First-principles data

Compound & Space group & Theory & Result \\
\hline
Nb4ZnC2S & P-6m2 & r2SCAN & field gradient Vzz (Zn) -8.52 ×10²¹ V/m²; field gradient's asymmetry (Zn) 0.00; quadrupole coupling size (Zn) 25.1 MHz; highest NQR line (Zn) 7.54 MHz; field gradient Vzz (C) 0.33 ×10²¹ V/m²; field gradient's asymmetry (C) 0.00 \\
La$_{3}$Ir$_{2}$ intermetallic & P-3m1 & r2SCAN & permittivity at 633 nm (ε1) 12; permittivity at 633 nm (ε2) 12 \\